Calculated properties

crystal & space group & case & functional & remark & result \\
\hline
ordered Cr$_{2}$As$_{0.5}$P$_{0.5}$ & P4/mmm & superlattice period 1 + 1 & PBEsol+SOC & not the ground state & density of states within about 0.4 eV of the Fermi level 1.225 states/eV per atom; largest spin moment on one atom 1.699 μB; largest orbital moment on one atom, in size 0.005 μB \\
MgCo$_{2}$In & P4/mmm & - & WC & doubtful: it includes the strain energy of another functional's geometry & energy of formation 0.17 eV/atom \\